First-principles data

[DFT (r2SCAN)] Na28Li4Cu (space group P4mm), no spin: volume = 34.3 Å³ per atom
[HSE06+D3] CaIn₂Se₄ (space group Pnma, No. 62): volume = 23.6 Å³ per atom
[DFT (r2SCAN)] CaSn₂Te₃ (space group Immm, No. 71): volume = 32.7 Å³ per atom
[r2SCAN+U] K2CuV2O6(O2) (space group Pc): bulk modulus = 31 GPa